{"compound": "Rh4Zn2SnSi", "space_group": "P4/mmm", "method": "r²SCAN", "remark": "metallic, and in good metals electrons carry most of the heat", "Pugh's ductility index (B/G)": 2.56, "longitudinal sound velocity [km s⁻¹]": 5.53, "transverse acoustic velocity [km s⁻¹]": 2.81, "average sound velocity [km s⁻¹]": 3.15, "ΘD [K]": 390, "minimum lattice thermal conductivity [W m-1 K-1]": 1.1}
{"compound": "Mg3Mn3O4(BO3)2", "space_group": "P1", "method": "r²SCAN+U", "Pugh's ductility index (B/G)": 2.21, "longitudinal sound velocity [km s⁻¹]": 8.04, "transverse acoustic velocity [km s⁻¹]": 4.27, "average sound velocity [km s⁻¹]": 4.77, "ΘD [K]": 665, "minimum lattice thermal conductivity [W m-1 K-1]": 2.0}
{"compound": "ordered Sr0.5Ca0.5Pd2Sn", "space_group": "P-6m2", "method": "r²SCAN", "remark": "metallic, and in good metals electrons carry most of the heat", "Pugh's ductility index (B/G)": 1.71, "longitudinal sound velocity [km s⁻¹]": 3.50, "transverse acoustic velocity [km s⁻¹]": 2.00, "average sound velocity [km s⁻¹]": 2.23, "ΘD [K]": 236, "minimum lattice thermal conductivity [W m-1 K-1]": 0.53}
{"compound": "ordered Ta0.5Nb0.5Ir", "space_group": "P4/mmm", "method": "r²SCAN", "remark": "metallic, and in good metals electrons carry most of the heat", "Pugh's ductility index (B/G)": 2.53, "longitudinal sound velocity [km s⁻¹]": 5.01, "transverse acoustic velocity [km s⁻¹]": 2.55, "average sound velocity [km s⁻¹]": 2.86, "ΘD [K]": 339, "minimum lattice thermal conductivity [W m-1 K-1]": 0.89}
{"compound": "YPt2AlSi", "space_group": "P4/nmm", "method": "r²SCAN", "remark": "metallic, and in good metals electrons carry most of the heat", "Pugh's ductility index (B/G)": 4.25, "longitudinal sound velocity [km s⁻¹]": 4.48, "transverse acoustic velocity [km s⁻¹]": 1.89, "average sound velocity [km s⁻¹]": 2.14, "ΘD [K]": 245, "minimum lattice thermal conductivity [W m-1 K-1]": 0.68}
{"compound": "Mg8AgIn2", "space_group": "P4/mmm", "method": "r²SCAN", "remark": "metallic, and in good metals electrons carry most of the heat", "Pugh's ductility index (B/G)": 1.95, "longitudinal sound velocity [km s⁻¹]": 4.60, "transverse acoustic velocity [km s⁻¹]": 2.54, "average sound velocity [km s⁻¹]": 2.83, "ΘD [K]": 299, "minimum lattice thermal conductivity [W m-1 K-1]": 0.68}
{"compound": "Fe4OF6", "space_group": "C2/c", "method": "r²SCAN+U", "Pugh's ductility index (B/G)": 3.09, "longitudinal sound velocity [km s⁻¹]": 6.01, "transverse acoustic velocity [km s⁻¹]": 2.86, "average sound velocity [km s⁻¹]": 3.21, "ΘD [K]": 423, "minimum lattice thermal conductivity [W m-1 K-1]": 1.3}
{"compound": "Y8P3Te3Se", "space_group": "R-3m", "method": "r²SCAN+rVV10", "remark": "metallic, and in good metals electrons carry most of the heat", "Pugh's ductility index (B/G)": 1.61, "longitudinal sound velocity [km s⁻¹]": 5.03, "transverse acoustic velocity [km s⁻¹]": 2.93, "average sound velocity [km s⁻¹]": 3.25, "ΘD [K]": 324, "minimum lattice thermal conductivity [W m-1 K-1]": 0.68}
{"compound": "UOs3B2", "space_group": "P6/mmm", "method": "r²SCAN", "remark": "metallic, and in good metals electrons carry most of the heat", "Pugh's ductility index (B/G)": 1.77, "longitudinal sound velocity [km s⁻¹]": 5.44, "transverse acoustic velocity [km s⁻¹]": 3.09, "average sound velocity [km s⁻¹]": 3.43, "ΘD [K]": 433, "minimum lattice thermal conductivity [W m-1 K-1]": 1.2}
{"compound": "Ba2ScAsO6", "space_group": "Fm-3m", "method": "r²SCAN", "Pugh's ductility index (B/G)": 1.52, "longitudinal sound velocity [km s⁻¹]": 6.92, "transverse acoustic velocity [km s⁻¹]": 4.10, "average sound velocity [km s⁻¹]": 4.54, "ΘD [K]": 577, "minimum lattice thermal conductivity [W m-1 K-1]": 1.5}
{"compound": "Ba2Sr2Pt", "space_group": "C2/m", "method": "r²SCAN+rVV10", "remark": "metallic, and in good metals electrons carry most of the heat", "Pugh's ductility index (B/G)": 2.28, "longitudinal sound velocity [km s⁻¹]": 2.21, "transverse acoustic velocity [km s⁻¹]": 1.16, "average sound velocity [km s⁻¹]": 1.30, "ΘD [K]": 105, "minimum lattice thermal conductivity [W m-1 K-1]": 0.19}
{"compound": "ordered YTe0.25Se0.5S0.25", "space_group": "P2/m", "method": "r²SCAN", "remark": "metallic, and in good metals electrons carry most of the heat", "Pugh's ductility index (B/G)": 2.15, "longitudinal sound velocity [km s⁻¹]": 4.74, "transverse acoustic velocity [km s⁻¹]": 2.54, "average sound velocity [km s⁻¹]": 2.83, "ΘD [K]": 290, "minimum lattice thermal conductivity [W m-1 K-1]": 0.64}
{"compound": "Li2In2GeS6", "space_group": "Cc", "method": "r²SCAN", "Pugh's ductility index (B/G)": 1.61, "longitudinal sound velocity [km s⁻¹]": 4.01, "transverse acoustic velocity [km s⁻¹]": 2.34, "average sound velocity [km s⁻¹]": 2.59, "ΘD [K]": 271, "minimum lattice thermal conductivity [W m-1 K-1]": 0.60}
{"compound": "C16H16Ag2F6N2O6S4", "space_group": "P-1", "method": "r²SCAN+rVV10", "Pugh's ductility index (B/G)": 3.03, "longitudinal sound velocity [km s⁻¹]": 3.12, "transverse acoustic velocity [km s⁻¹]": 1.49, "average sound velocity [km s⁻¹]": 1.68, "ΘD [K]": 225, "minimum lattice thermal conductivity [W m-1 K-1]": 0.69}
{"compound": "SrPtSnGe2", "space_group": "I4mm", "method": "r²SCAN", "remark": "metallic, and in good metals electrons carry most of the heat", "Pugh's ductility index (B/G)": 3.00, "longitudinal sound velocity [km s⁻¹]": 3.85, "transverse acoustic velocity [km s⁻¹]": 1.85, "average sound velocity [km s⁻¹]": 2.08, "ΘD [K]": 219, "minimum lattice thermal conductivity [W m-1 K-1]": 0.53}
{"compound": "NbPt2", "space_group": "I4/mmm", "method": "r²SCAN", "remark": "metallic, and in good metals electrons carry most of the heat", "Pugh's ductility index (B/G)": 3.22, "longitudinal sound velocity [km s⁻¹]": 4.68, "transverse acoustic velocity [km s⁻¹]": 2.19, "average sound velocity [km s⁻¹]": 2.47, "ΘD [K]": 290, "minimum lattice thermal conductivity [W m-1 K-1]": 0.79}